Within GFN1-xTB (tight binding), Al4P2AsSb [Pmm2] (+1.5% uniaxial strain along [100]) is found to have a volume of 22.3 Å³/atom.